[PET-OMat-S (machine-learned potential)] monoclinic BaCaGeS4 [P21/m, monoclinic] (remark: without LO-TO splitting): ω_max(Γ) = 411 cm⁻¹
[HSEsol] Ba2AgIn4Al3 [P-4m2] (remark: without LO-TO splitting): ω_max(Γ) = 292 cm⁻¹
[PET-OMat-S (machine-learned potential)] rhombohedral AgO3P [R-3, rhombohedral] (remark: without LO-TO splitting): ω_max(Γ) = 844 cm⁻¹
[PET-OMAD-S (machine-learned potential)] rhombohedral Ba3Pd8Pt [R-3m, rhombohedral] (remark: without LO-TO splitting): ω_max(Γ) = 218 cm⁻¹